Computed values

Compound, Symmetry, Method, Remark, Result
YIn5N6, C2/m, PET-OMat-S (machine-learned potential), without LO-TO splitting, highest Γ-point phonon frequency 538 cm^-1
tetragonal AgBiCrMoO₈, #82, CHGNet 0.3.0 (machine-learned potential), -, average volume per atom 13.5 Å³ per atom